DFT results

| formula | theory | result |
|---|---|---|
| SiH2CH3 adsorbed on Si-terminated Mo5Si3(110) | rev-vdW-DF2 | shortest Si–Mo bond length between adsorbate and surface 2.49 Å; shortest H–Mo bond length between adsorbate and surface 1.84 Å; length of the C–H bond in the adsorbed state 1.10 Å; length of the C–Si bond in the adsorbed state 1.89 Å; longest Si-H bond length in the adsorbate 1.64 Å |
| SiClI2 adsorbed on Mo/Si-terminated tetragonal MoSi2(110) | rev-vdW-DF2 | shortest Si–Mo bond length between adsorbate and surface 2.47 Å; d_min(Si_ads-Si_surf) 2.83 Å; shortest I–Mo bond length between adsorbate and surface 2.86 Å; length of the Cl–Si bond in the adsorbed state 2.09 Å; longest Si-I bond length in the adsorbate 2.85 Å |
| SiH3SiH2 adsorbed on Mo(110) | rev-vdW-DF2 | shortest Si–Mo bond length between adsorbate and surface 2.52 Å; shortest H–Mo bond length between adsorbate and surface 1.86 Å; longest Si-H bond length in the adsorbate 1.73 Å; Si–Si bond length in the adsorbate 2.35 Å |
| SiH3 adsorbed on Si-terminated Mo3Si(110) | rev-vdW-DF2 | shortest Si–Mo bond length between adsorbate and surface 2.49 Å; d_min(Si_ads-Si_surf) 2.53 Å; shortest H–Mo bond length between adsorbate and surface 1.80 Å; longest Si-H bond length in the adsorbate 1.76 Å |